cubic NbN by SevenNet-l3i5 (machine-learned potential) => energy relative to the P63/mmc structure 170.7 meV/atom
diamond (C) by LDA => energy relative to the P63/mmc structure -18.54 meV/atom